PBEsol predicts that a (10-10) slab of Rh2Cr (around 12 angstroms thick, outermost rhodium swapped out for ruthenium) has a magnetic moment of 0.23 Bohr magnetons per atom.

SCAN+rVV10 predicts that a (100) slab of orthorhombic CrAsTe in Pca2_1, #29 (6.3 Å thick layer) has a conduction band minimum below the vacuum level of 4.76 eV.